Task: estimate the r²SCAN result for Al4K2SnTe8 (No. 75).
Answer: D_calc 4.51 g/cm³, energy above the convex hull of competing phases 38 meV atom⁻¹ and E_coh 3.20 eV per atom

Task: estimate the r²SCAN result for Cs4NiPdSbP3 (Imm2).
Answer: D_calc 4.50 g/cm³, energy above the convex hull of competing phases 31 meV atom⁻¹ and E_coh 3.02 eV per atom